First-principles data

At the r2SCAN+rVV10 level, LiBaSb in P63/mmc (at 600 K) shows a median free path (heat carriers) of 11 nm, a median speed (heat carriers) of 1.8 km/s and a median lifetime (heat carriers) of 6.2 ps. According to r2SCAN+rVV10, KOH·4H$_2$O in P2$_1$/c has a mean on site force constant (K) of 41 N/m, a mean on site force constant (O) of 477 N/m and a mean on site force constant (H) of 248 N/m.